With DFT-PBEsol, we obtain for cubic NbTaMo2 (Fm-3m, cubic) (-1% biaxial strain in the (001) plane) a crystal density of 12.03 g cm⁻³, a mean nearest-neighbour (NN) spacing of 2.754 Å, a d_min(Ta–first shell) of 2.754 Å, a distance from Ta to its farthest first-shell neighbor of 2.754 Å and a lattice strain Δd/d0 of the (001) planes of 0.794 %.
With r²SCAN+D3(BJ)-ATM, we obtain for tetragonal Cu3Se2 (P-42_1m, tetragonal) (+2% biaxial strain in the (001) plane, other dimensions held) a density of states N(E) averaged over approximately EF ± 0.2 eV of 0.855 states/eV per atom.